Computed values

Compound, Symmetry, Case, Functional, Remark, Result
IrFeYSi2, "I-4m2, no. 119", -1% biaxial strain in the (001) plane, DFT-PBEsol, -, "density of states within about 0.2 eV of the Fermi level 0.503 states/eV per atom; energy relative to the unstrained cell 3.331 meV/atom; mean in-plane stress, positive in tension -3.295 GPa"
PtRu3, "Imm2, no. 44", -, WC, -, density of states within about 0.2 eV of the Fermi level 1.095 states/eV per atom; mean Fermi velocity 3.835 10⁵ m/s
Ga6AuCa, "P4/mmm, no. 123", "+3% biaxial strain in the (001) plane, other dimensions held", DFT-PBEsol, "doubtful: the k-mesh, or the interpolation on it, may be too coarse", density of states within about 0.2 eV of the Fermi level 0.308 states/eV per atom
FeV2Si2, P4/mbm, -, PBEsol+SOC, -, "density of states within about 0.2 eV of the Fermi level 0.725 states/eV per atom; largest spin moment on one atom 1.368 μB; largest orbital moment on one atom, in size 0.035 μB"
AlRhPtRu, "F-43m, no. 216", on the lattice of RuPtNiAl, hybrid DFT (HSE06), "doubtful: the average over energy may be far from the value at the Fermi level itself, and can even change the other way", density of states within about 0.2 eV of the Fermi level 1.072 states/eV per atom
AgPd, "P21/m, no. 11", on the lattice of AuAg, PBEsol+SOC, -, density of states within about 0.2 eV of the Fermi level 0.524 states/eV per atom
Zn4NbTi, "F-43m, no. 216", -3% biaxial strain in the (001) plane, DFT (LDA), -, density of states within about 0.2 eV of the Fermi level 1.074 states/eV per atom
Al2Cu3PdZr2, "P3m1, no. 156", -, DFT-PBEsol, -, density of states within about 0.2 eV of the Fermi level 0.414 states/eV per atom
PbY2, "P4/nmm, no. 129", -, DFT-PBEsol, "doubtful: the average over energy may be far from the value at the Fermi level itself, and can even change the other way", density of states within about 0.2 eV of the Fermi level 0.720 states/eV per atom
Pb2Sc2Mg, "P4/mbm, no. 127", -, SCAN, -, density of states within about 0.2 eV of the Fermi level 0.469 states/eV per atom
V2Ti2CN3, "Cmmm, no. 65", +3.6% uniaxial strain along [001], TM, -, density of states within about 0.2 eV of the Fermi level 0.481 states/eV per atom
Fe6GaGe, P4/mmm, +3% biaxial strain in the (001) plane, WC, -, "density of states within about 0.2 eV of the Fermi level 0.529 states/eV per atom; spin polarisation near the Fermi level -62.93 %; largest spin moment on one atom 2.432 μB; energy relative to the unstrained cell 9.299 meV/atom; mean in-plane stress, positive in tension 3.504 GPa"
B2 MnNi, "Pm-3m, no. 221", -, DFT (r2SCAN), -, density of states within about 0.2 eV of the Fermi level 0.527 states/eV per atom; mean Fermi velocity 4.724 10⁵ m/s; spin polarisation near the Fermi level -41.83 %; largest spin moment on one atom 3.829 μB
Mo2ZrSe4Te2, "Cm, no. 8", +1.5% biaxial strain in the (010) plane, rVV10, -, "density of states within about 0.2 eV of the Fermi level 0.509 states/eV per atom; energy relative to the unstrained cell 2.714 meV/atom; mean in-plane stress, positive in tension 1.183 GPa"
ZnIr3La4, "Pmm2, no. 25", -, v2-sregTM, -, density of states within about 0.2 eV of the Fermi level 0.650 states/eV per atom
ZnPbTi4N2, P-6m2, +0.8% biaxial strain in the (0001) plane, DFT (r2SCAN), -, "density of states within about 0.2 eV of the Fermi level 0.578 states/eV per atom; energy relative to the unstrained cell 1.251 meV/atom; mean in-plane stress, positive in tension 1.779 GPa"
Mn6Si, "R-3m, no. 166", -, DFT (LDA), -, density of states within about 0.2 eV of the Fermi level 1.534 states/eV per atom; spin polarisation near the Fermi level 46.66 %; largest spin moment on one atom 1.358 μB
WSi2, Cmcm, -, DFT (r2SCAN), -, density of states within about 0.2 eV of the Fermi level 0.283 states/eV per atom
CaMgCo2Si2, P-3m1, at 9 GPa, DFT (r2SCAN), -, density of states within about 0.2 eV of the Fermi level 0.313 states/eV per atom; spin polarisation near the Fermi level 30.47 %; largest spin moment on one atom 0.545 μB
PdPt2CoSi4, "Pm, no. 6", -, DFT (r2SCAN), -, density of states within about 0.2 eV of the Fermi level 0.256 states/eV per atom
AlGa2Co6, "C2/m, no. 12", -, HSEsol, -, density of states within about 0.2 eV of the Fermi level 0.220 states/eV per atom; spin polarisation near the Fermi level -19.62 %; largest spin moment on one atom 1.907 μB
SnHgSeTe, "Amm2, no. 38", on the lattice of PbSnSeTe, LDA (VWN), -, density of states within about 0.2 eV of the Fermi level 0.541 states/eV per atom; mean Fermi velocity 4.771 10⁵ m/s
MnCrGe, "P63/mmc, no. 194", -, DFT (LDA), -, density of states within about 0.2 eV of the Fermi level 1.287 states/eV per atom; spin polarisation near the Fermi level -2.75 %; largest spin moment on one atom 0.461 μB
chromium trihydride, "Pm-3m, no. 221", -, DFT (r2SCAN), -, density of states within about 0.2 eV of the Fermi level 0.163 states/eV per atom; mean Fermi velocity 5.026 10⁵ m/s; spin polarisation near the Fermi level -41.22 %; largest spin moment on one atom 2.646 μB